orthorhombic BaHg4Sr2 [Immm, orthorhombic] was studied in PET-OMat-S (machine-learned potential), where its formation energy equals -0.51 eV per atom. Within r2SCAN, orthorhombic Co5Fe3 [Pmmm, orthorhombic] (remark: doubtful: it includes the strain energy of another functional's geometry) is found to have a formation energy of -0.15 eV per atom. tetragonal CoPd4 [I4/m, tetragonal] (spins ferromagnetic) was studied in TM (remark: doubtful: it includes the strain energy of another functional's geometry), where its formation energy equals 0.02 eV per atom. monoclinic La3Ru2Zn4 [C2/m, monoclinic] was studied in r2SCAN, where its formation energy equals -0.32 eV per atom. Within PBEsol, trigonal Ge6SSeTe4 [P-3m1, trigonal] is found to have a formation energy of -0.12 eV per atom. Within HSE06, orthorhombic As3CsHg2Mg2 [Pmmm, orthorhombic] (remark: doubtful: it includes the strain energy of another functional's geometry) is found to have a formation energy of -0.45 eV per atom. monoclinic C2H2Cl4 [P21/c, monoclinic] was studied in LDA (remark: doubtful: it includes the strain energy of another functional's geometry), where its formation energy equals -0.36 eV per atom. Within r2SCAN+D3(BJ), triclinic C18H12AuS12 [P-1, triclinic] is found to have a formation energy of 0.03 eV per atom.